{"compound": "NiAl (CsCl prototype), Σ3 (111)[1-10] symmetric tilt grain boundary, Mo on Ni site", "system": "area per solute atom of 0.57 nm²", "method": "DFT (r2SCAN)", "remark": "not checked against measurements", "lowest segregation energy, referenced to a substitutional site in bulk NiAl (negative values favour segregation) [eV]": -0.39}